Q: What does DFT-r2SCAN give for H_i at the Σ3 (111)[1-10] STGB in CsCl-type RhAl (most stable interstitial site, one solute atom per 0.61 nm²) (remark: not checked against measurements)?
A: The segregation energy referenced to an interstitial site in bulk RhAl (negative values favor segregation) is -0.94 eV.

Task: estimate the PBEsol on HSE06 geometries result for a H interstitial neighboring an O vacancy defect in alpha-Al2O3 (space group R-3c, #167) (charge 0, spin 1/2, about C1 symmetry, nucleus: Al with 5 O at 1.85 to 2.07 Å, 2.72 Å from the atom with the most spin) (remark: this charge is never the stable one; the isotropic part lacks core polarization).
Answer: isotropic component of the aluminum-27 hyperfine interaction 343 MHz and axial hyperfine coupling constant b of ²⁷Al with A∥ = a + 2b 15.7 MHz

Q: What does RPBE//r2SCAN+rVV10 give for the etch step HF(g) → F (on 2 Cu) + H (on 2 Cu) (HF breaking its H-F bond) on bare Cu(100) (1.01 nm² cell) (remark: not checked against measurements)?
A: The E_ads before reaction (negative = bound) is 0.03 eV and the reaction energy ΔEr from the isolated reactants to the product is 0.05 eV.

Q: What does HSE06-D3(BJ)//r2SCAN+rVV10 give for the etch reaction CoCl2(s) + 2 pyridine(g) → CoCl2(py)2(g) (py = pyridine) of bulk CoCl2 (space group R-3m) (remark: only r2SCAN+rVV10 has a lab check's verdict)?
A: The overall reaction energy, normalized per atom removed is -0.27 eV.

Q: What does HISS give for an O vacancy with added H near the interface of amorphous SiO2 on amorphous InGaZnO4 (1.6 Å into the amorphous SiO2 from interface 1) (remark: one site in one model; the passivant doesn't stay bonded at the defect; an unsure charge correction; not checked against measurements)?
A: The passivation reaction energy at the midgap Fermi level of amorphous InGaZnO4, chemical potential set by H2 molecules (negative if exothermic) is -1.26 eV.

Task: estimate the r2SCAN ΔSCF on r2SCAN+rVV10 geometries result for a Hf atom (bonded to 4 Cl, and to 2 O of the surface) of intact adsorbed HfCl4 on OH-terminated α-cristobalite SiO2(101) bearing 4.9 single Si–OH groups per square nanometer (coverage 0.61 per nm²) (remark: its lab check passed, but had no case like this; its calibration, in a metal, may not carry over; less sure for a transition metal in a compound).
Answer: EB(Hf 4f7/2) (adsorbate-free surface E_vac = 0, calibrated to one experimental line) 23.47 eV

Task: estimate the PBE0-D3(BJ) on r2SCAN+rVV10 geometries result for the reaction Si-CH3 + NH3 → Si-NH2 + CH4 of one molecule with one Si-CH3 bond in Si40C44H60 model of a-SiC:H at 42 at% H (at one 1.85 Å bond picked for a low transition state, with the attacked Si bonded to 4 C, and the leaving C to 3 H and 1 Si at angles of 105°, 111° and 116° to the bond) (remark: barely checked against measurements; the glass is a bond-switching model; probably about 0.2 eV too low, to judge by coupled cluster on molecules).
Answer: ΔE‡ (relative to the separated gas molecule and glass) 1.78 eV and barrier to reaction from the molecule's energetically most favourable state beside the bond 2.01 eV

Task: estimate the HISS result for oxygen vacancy (V_O) close to the interface between amorphous HfO2 and amorphous InGaZn4O7 (2.9 Å into the amorphous InGaZn4O7 from interface 2, total charge 0, reaction: the O vacancy + H2 → 2 H on its cations) (remark: one path at one site in one model; the reactants have a lower arrangement; not checked against measurements).
Answer: activation energy of the forward reaction 0.56 eV and reaction energy ΔEr (EFS − EIS) -1.19 eV